Co₄Al₃Si (P4/mmm, #123) | LDA (remark: doubtful) | formation enthalpy: -0.69 eV atom⁻¹
HfZr3Au8 (Immm) | rVV10 | density of states within about 0.4 eV of the Fermi energy: 0.515 states/eV per atom